Computed values

Within CCSD(T)//ωB97X-D3(BJ), the gas-phase dissociation ScMe2 → ScMe + CH3 (remark: not checked against measurements) is found to have a bond dissociation energy at 0 K of 2.50 eV. Within B2GP-PLYP-D3(BJ)//ωB97X-D3(BJ), the gas-phase dissociation InEt2Cl → InEt2 + Cl (remark: not checked against measurements) is found to have a bond dissociation energy at 0 K of 4.32 eV.